{"formula": "amorphous Al2O3 with 14.4 HCl nm⁻² adsorbed on the clean surface", "case": "simulation cell with a 1.11 nm² cross-section parallel to the surface", "xc": "r2SCAN+rVV10", "remark": "a rebuilt layer, which a real surface needn't reach; from a provisional projection; one patch of a glass that a learned potential made", "mean pre-modification ICOHP of the unbroken back bonds to Al for a lifted surface O atom that binds 1 added H [eV]": -6.34, "mean ICOHP of unbroken O–Al backbonds after surface modification (lifted surface O bound to 1 added H) [eV]": -5.22}